Simulation summary

When the reaction CH3N(CH3)CH2CHN(CH3)CH3* → CH3N(CH3)CH2CN(CH3)CH3* + H* on Al/Ni-terminated NiAl(110) is calculated with harmonic transition-state theory on optB88-vdW//rev-vdW-DF2 (remark: the same calculation in rev-vdW-DF2 missed its lab check on barriers), the log10 of the forward rate constant in s⁻¹ (200 °C) is 4.2, the log10 of the forward rate constant in s⁻¹ (300 °C) is 5.8, the log10 of the forward rate constant in s⁻¹ (400 °C) is 6.9 and the log10 of the backward rate constant in s⁻¹ (300 °C, per site at unit coverages) is 6.9.